Computed values

Crystal  Space group  System  Method  Remark  Result
ordered Ta0.5Nb0.5N  Imm2, no. 44  -3% biaxial strain parallel to (001)  LDA  -  strain energy 56.53 meV per atom; mean in-plane stress (negative in compression) -30.22 GPa
W3Ge2Si4  Fmm2  +2.4% uniaxial strain along [010]  GGA-PBEsol  -  strain energy 10.63 meV per atom; σ (uniaxial, tension positive) 9.947 GPa
ordered Sn0.5Si0.5O2  P2, no. 3  +1% biaxial strain parallel to (001)  GGA-PBE  -  strain energy 0.224 meV per atom; mean in-plane stress (negative in compression) 0.492 GPa
In1 S1  I4/mcm, no. 140  [110] axis strained uniaxially by +2.25%  r²SCAN  -  strain energy 1.134 meV per atom; σ (uniaxial, tension positive) 0.662 GPa
Co1 Ni4 Si10  R-3m, no. 166  [0001] axis strained uniaxially by +1.5%  SevenNet-0 (machine-learned potential)  -  strain energy 0.748 meV per atom; σ (uniaxial, tension positive) 1.222 GPa
ordered Ge0.2Si0.8  R3m, no. 160  [11-20] axis strained uniaxially by -1.5%  SevenNet-l3i5 (machine-learned potential)  -  strain energy 1.791 meV per atom; σ (uniaxial, tension positive) -1.809 GPa
YFe5  P6/mmm  -3% biaxial strain in the (0001) plane, other dimensions held  GGA-PBEsol  doubtful  strain energy 28.67 meV per atom
cubic SrTiO3  Pm-3m  +2% biaxial strain in the (111) plane  rigid-ion Morse (force field)  -  strain energy 10.86 meV per atom; mean in-plane stress (negative in compression) 6.960 GPa
Cu3 Ni1  Cmmm, no. 65  -1.2% biaxial strain parallel to (100)  EAM (force field)  -  strain energy 2.905 meV per atom; mean in-plane stress (negative in compression) -3.361 GPa
Co1 Lu1 Mn1 O4  R3m, no. 160  -4.5% biaxial (0001) strain at constant perpendicular cell length  PET-OMat-S (machine-learned potential)  -  strain energy 61.88 meV per atom; mean in-plane stress (negative in compression) -19.73 GPa
Co2 Ni1 Si6  I4/mmm, no. 139  -1% biaxial strain parallel to (100)  PET-OMat-S (machine-learned potential)  -  strain energy 2.076 meV per atom; mean in-plane stress (negative in compression) -2.666 GPa
ordered CdSe0.75Te0.25  Cm, no. 8  shear strain of +3.38% between the [010] and [100] directions  GGA-PBEsol  -  strain energy 1.161 meV per atom; stress in shear 0.370 GPa
As4 Cu6 K3 Na3  Cm, no. 8  -2.25% biaxial strain parallel to (001)  PET-OMat-S (machine-learned potential)  -  strain energy 1.855 meV per atom; mean in-plane stress (negative in compression) -0.581 GPa
Ga1 In1 P1 Sb1  P3m1, no. 156  -1.2% biaxial strain parallel to (0001)  PBE+D3(BJ)  -  strain energy 3.637 meV per atom; mean in-plane stress (negative in compression) -1.644 GPa
Hg7 S1 Se1 Te5  Cm, no. 8  +1.5% biaxial strain parallel to (001)  PET-OMAD-S (machine-learned potential)  -  strain energy 3.137 meV per atom; mean in-plane stress (negative in compression) 1.019 GPa
Bi1 Ge2 Sb1 Te5  R3m, no. 160  +1.6% biaxial strain parallel to (0001)  LDA  -  strain energy 3.898 meV per atom; mean in-plane stress (negative in compression) 1.285 GPa
ordered Sn0.2Si0.8C  I-4m2, no. 119  shear strain of +2.25% between the [110] and [001] directions  GGA-PBE  -  strain energy 3.458 meV per atom; stress in shear 4.273 GPa
Se3 Zr1  P21/m, no. 11  [010] axis strained uniaxially by -1%  r²SCAN+D3(BJ)  -  strain energy 0.980 meV per atom; σ (uniaxial, tension positive) -1.281 GPa
WVO4  Cmmm  +1% biaxial strain in the (010) plane, other dimensions held  MACE-MPA-0 (machine-learned potential)  doubtful: it relaxed to a cell whose proportions differ from the given one's by over 8%  strain energy 3.605 meV per atom; mean in-plane stress (negative in compression) 4.886 GPa
Ag3 Co2 Cu1  P2/m, no. 10  shear strain of +2.25% between the [100] and [010] directions  PET-OMat-S (machine-learned potential)  -  strain energy 0.915 meV per atom; stress in shear 0.878 GPa
Al1 As1 In2 Sb2  Imm2, no. 44  +3.6% biaxial (100) strain at constant perpendicular cell length  r²SCAN  -  strain energy 28.32 meV per atom; mean in-plane stress (negative in compression) 3.776 GPa
Sr2ZnWO6  P21/c  +1.5% biaxial strain in the (001) plane  PET-OMat-S (machine-learned potential)  -  strain energy 2.554 meV per atom; mean in-plane stress (negative in compression) 2.034 GPa
C1 Mo1 N1 Zr1  P3m1, no. 156  shear strain of +1.5% between the [0001] and [11-20] directions  MACE-MPA-0 (machine-learned potential)  -  strain energy 0.676 meV per atom; stress in shear 1.242 GPa
Y2Sc2Al3N7  R-3m  +1.2% biaxial strain in the (0001) plane  GGA-PBE  -  strain energy 4.282 meV per atom; mean in-plane stress (negative in compression) 5.217 GPa
η-AuSn4  Ccce, no. 68  -2.25% biaxial (001) strain at constant perpendicular cell length  PET-OMAD-S (machine-learned potential)  -  strain energy 11.20 meV per atom; mean in-plane stress (negative in compression) -3.419 GPa
Al5PAs4  R3m  +3% biaxial strain in the (0001) plane  PET-OMAD-S (machine-learned potential)  -  strain energy 18.41 meV per atom; mean in-plane stress (negative in compression) 4.218 GPa
Hf2 O8 Ti1 Zr1  Pmm2, no. 25  [100] axis strained by +3%, remaining dimensions unchanged  PET-OMAD-S (machine-learned potential)  -  strain energy 11.44 meV per atom; σ (uniaxial, tension positive) 8.990 GPa
In4 N1 P2 Sb1  P-4m2, no. 115  shear strain of +6.75% between the [001] and [100] directions  GGA-PBEsol  -  strain energy 11.23 meV per atom; stress in shear 2.127 GPa
Cd1 Mn1 Te2  Cm, no. 8  +1.5% biaxial strain parallel to (001)  CHGNet 0.3.0 (machine-learned potential)  -  strain energy 1.764 meV per atom; mean in-plane stress (negative in compression) 0.539 GPa
As2 Ga1 In3 Sb2  R3m, no. 160  [11-20] axis strained uniaxially by -1%  vdW-DF-cx  -  strain energy 0.526 meV per atom; σ (uniaxial, tension positive) -0.607 GPa
C1 Ge3  P3m1, no. 156  +1.2% biaxial strain parallel to (10-10)  PET-OMAD-S (machine-learned potential)  -  strain energy 2.856 meV per atom; mean in-plane stress (negative in compression) 2.183 GPa
Ga1 In2 P1 Sb2  Imm2, no. 44  shear strain of +5.4% between the [100] and [001] directions  PET-OMat-S (machine-learned potential)  -  strain energy 9.197 meV per atom; stress in shear 1.777 GPa